Simulation summary

[r2SCAN + harmonic transition-state theory] Ru (P63/mmc), Ar migration by the interstitial mechanism, in the slowest direction, along [001] (remark: not checked against measurements; the small cell strains the interstitial, raising its energy; the small cell strains the saddle, raising its energy; most of the impurity would be trapped at vacancies, so a measured diffusivity would be lower): base-10 logarithm of the diffusivity D (m²/s) at 100 °C = -20.0, base-10 logarithm of the diffusivity D (m²/s) at 400 °C = -13.9, base-10 logarithm of the diffusivity D (m²/s) at 800 °C = -11.1, Arrhenius activation energy Ea of diffusion at 400 °C = 1.01 eV, log₁₀[D₀/(m² s⁻¹)] at 400 °C = -6.4
[rev-vdW-DF2] HCOO* on PhEt-covered Mo(321) (1.2 PhEt nm⁻²), 1.67 nm² cell, PhEt: ethylbenzene: nearest surface Mo distance from adsorbate O = 2.11 Å, intra-adsorbate O–C bond length = 1.27 Å, intra-adsorbate C–H bond length = 1.10 Å
[RPBE//rev-vdW-DF2] surface reaction H2(ad) → 2 H(ad) on Rh(211) with coadsorbed CH2CHCH2 (2.8 nm⁻²), 1.07 nm² cell (remark: the barrier may be too high, as the path starts above the reactants' lowest state): reverse Ea relative to isolated adsorbed products = 0.98 eV, transition-state level on the energy profile, with the gas-phase reactant as zero = 0.46 eV, transition-state energy relative to that on the clean surface, both referenced to the gas phase = 0.82 eV
[HSE06] rutile titanium(IV) oxide, Ti-site vanadium, net spin 0 μB at charge +1 and 1 μB at charge 0 (remark: depends on the cell's size; the host also self-traps holes; such energies were too low in their lab check): vertical emission energy for recombination of a valence band hole with the defect in charge state 0 = 0.49 eV, vertical excitation energy from the VBM to the defect level, initial charge state +1 = 3.05 eV
[ωB97M-V/C-PCM//B3LYP-D4] aqueous cleavage of the Si-O bond of Si(OH)2-O in the ring Si(OH)2O(SiH2O)3 (a cluster model of SiO2) by OH⁻ with N(CH3)4⁺, 3 further explicit waters, etchant at 1 mol/L, its parts already together, associative path (remark: this method missed its lab check; the change with temperature is unreliable): base-10 logarithm of the per-bond Eyring rate in s⁻¹ at 80 °C and a pre-associated etchant concentration of 1 mol L⁻¹ = 5.6
[r2SCAN+rVV10] a shorted capacitor of tetragonal (P4mm) KNbO3 (001) between LaO-ended LaNiO3(001) electrodes, 17 cation planes thick, ending in NbO2, cubic perovskite LaNiO3 strained to fit the film, started as one domain, polarity named as it started, at the interface that the polarization points toward (remark: not checked against measurements; the film split into two opposed domains, so its polarization and field are only means): areal density of Nb(film)–La(electrode) contacts = 25.4 per nm², min. contact length (film Nb to electrode La) = 3.60 Å, average Nb–La contact length (Nb in the film, La in the electrode) = 3.60 Å, areal density of K(film)–La(electrode) contacts = 6.3 per nm², min. contact length (film K to electrode La) = 4.25 Å, average K–La contact length (K in the film, La in the electrode) = 4.25 Å
[rev-vdW-DF2] the reaction SiBrN(CH3)2* → N(CH3)2* + SiBr* on Si-terminated HfSi(210) (axes b < c < a) (remark: not checked against measurements): ΔE_rxn (species adsorbed separately) = 0.48 eV
[r2SCAN+rVV10] clean β-Si3N4(0001) slab, surface N atom (bonded to 2 Si, and to Si of the adsorbate; 0.2 Å below the adsorbate-free surface's top heavy atom; one of 2 alike) beside reacted Si2Cl6 (split into Cl4Si2 (on N and Si) and 2 × Cl (on Si)), coverage 0.67 per nm² (remark: the surface is metastable, as it has a lower form; other products may be lower): length of the N–Si bond = 1.76 Å, N–Si bond length to the adsorbate = 1.74 Å
[r2SCAN on HSE06 geometries] α-aluminum(III) oxide, complex formed by Al-site Mg and Al-site Hf (Mg_Al–Hf_Al), charge -1, spin 1/2, about C3 symmetry, nucleus: Al with 6 O at 1.86 to 1.99 Å, 3.73 Å from the atom with the most spin: ²⁷Al quadrupolar coupling constant = 2.56 MHz, Voronoi spin population of the atom = 0.014 electrons
[HSE06 on r2SCAN geometries] AlSb (F-43m), coherent twin boundary on (111), a rotation twin: potential energy offset for electrons across the fault, cation-face side minus anion-face side = 0.004 eV
[harmonic transition-state theory on optB88-vdW//rev-vdW-DF2] the reaction AlH(CH3)2* → Al(CH3)2* + H* on Al-terminated Al3Ta(110) precovered with 8.6 Cl per nm², 1.4 nm² cell (remark: the same calculation in rev-vdW-DF2 missed its lab check on clean surfaces' barriers; the layer has a lower arrangement that the search missed; the surface itself rearranges; counts from the reactant's rearranged layer; may include a further rebuilding of the surface; the barrier may be too low, as DFT didn't follow the whole path): log10 of the reactive sticking coefficient at 300 °C, neglecting site blocking by the layer = 0.0
[optB88-vdW//rev-vdW-DF2] surface SiH3CH3 splitting into CH3 and SiH3, all adsorbed, on Co/Si-terminated CoSi(100) precovered with 3.4 CO per nm², 1.17 nm² cell (remark: the same calculation in rev-vdW-DF2 missed its lab check on clean surfaces' barriers): activation energy from the adsorbed reactant = 1.08 eV, reverse Ea relative to isolated adsorbed products = 1.16 eV, transition-state level on the energy profile, with the gas-phase reactant as zero = -0.25 eV